A neutral vacant Se site (Va_Se) (next to 1 Ag and 3 Mo) in Chevrel-phase AgMo6Se8 (30-atom cell) was studied in r²SCAN, where its mean outward shift of the defect site's first shell of neighbours equals -0.556 Å and its largest shift of a host atom equals 2.056 Å.

Within r²SCAN, a neutral S-on-Se antisite (next to 4 Hg) in Hg3Zn3S4Se2 (Pmm2) (24-atom cell) is found to have a mean outward shift of the defect site's first shell of neighbours of -0.084 Å and a largest shift of a host atom of 0.095 Å.

A neutral Na vacancy in RbNa2Au3Bi2 (R-3m) (32-atom cell) was studied in r²SCAN, where its mean outward shift of the defect site's first shell of neighbours equals -0.048 Å and its largest shift of a host atom equals 1.159 Å.

A neutral vacant Cd site (Va_Cd) (site 2 of 6) in Cd2SSe (Pmm2) (32-atom cell) was studied in r²SCAN, where its mean outward shift of the defect site's first shell of neighbours equals -0.030 Å and its largest shift of a host atom equals 0.087 Å.